Computed values

low-cristobalite SiO$_{2}$(101) (single-silanol coverage: 4.9 nm⁻²), those unreacted O-H bonds that were held in place (5 per cell) around the step O-H* + Ru(EtCp)(dmpd) → O-Ru(dmpd)* + EtCpH (dmpd = 2,4-dimethylpentadienyl), simulation cell of 1.6 nm² by finite-field PBEsol (remark: not checked against measurements; the product may have lower forms; each bond is taken as a local mode) → total IR intensity of their stretching modes after the reaction step (electric field normal to the surface) 36 km/mol